Within PBE, NbWMo2S8 in Pmm2 (-2% uniaxial strain along [100]) is found to have a calculated energy gap of 0.00 eV.

Within PBE, C5MoNb2V2 in R-3m is found to have a calculated energy gap of 0.00 eV.

When Si0.5Ge0.5 (alloy, amorphous) is measured, the optical gap is 1.43 eV (film, hydrogenated a-Si,Ge:H, about 50 at.% Ge, magnetron sputtered, Tauc plot). ordered Si0.5Ge0.5 in P-3m1 was studied in HSE06, where its calculated energy gap equals 0.56 eV.

Within PBEsol0, ordered CuIn0.5Ga0.5S2 in I-4 (-1.5% biaxial strain parallel to (001)) is found to have a calculated energy gap of 2.11 eV.

tetragonal BaO2 in I4/mmm (ε_[100] = +2%, uniaxial) was studied in optB88-vdW, where its calculated energy gap equals 2.41 eV.

Measurements on HfO2 (phase not stated) find a band gap of 5.6 eV. Within PBE, polar orthorhombic HfO2 in Pca21 is found to have a calculated energy gap of 4.42 eV.

Within optB88-vdW, ordered Sn0.5Ge0.5Si2N4 in Pm is found to have a calculated energy gap of 2.59 eV.

Experiment gives HfRh3 (Cu3Au type, Pm-3m) at ambient pressure a band gap of 0 eV (a metal, no gap). Within rSCAN, HfRh3 in Pm-3m (at 20 GPa) is found to have a calculated energy gap of 0.00 eV.